Within r2SCAN shifted to the HSE06 gap, RuSbAs (P2$_1$/c) is found to have a n(589 nm) at 5° from the a axis of 4.28, a refractive index n along [010] at λ = 589 nm of 4.60 and a refractive index at 589 nm nearly normal to the ab plane of 4.93. Ra(OH)$_2$·H$_2$O (Pmc2$_1$) was studied in hybrid DFT (HSE06), where its calculated direct gap E$_g$^dir equals 5.76 eV, its bandgap calculated with spin–orbit coupling (SOC) equals 5.33 eV and its calculated smallest same-k valence-to-conduction gap with SOC equals 5.59 eV. ScNb$_2$B$_4$ (Immm) was studied in DFT (r2SCAN), where its atomic volume equals 10.7 Å³ per atom. Within DFT (r2SCAN), Ag2CdZn3Ga2S8 (P1) is found to have a number of 4s electrons per gallium atom in filled states of 0.9, a normalized first moment of the occupied Ga 4s projected density of states about the VBM of -8.18 eV, a number of 4p electrons per gallium atom in filled states of 1.7, a number of 3p electrons per sulfur atom in filled states of 5.0 and a normalized first moment of the occupied S 3p projected density of states about the VBM of -2.77 eV.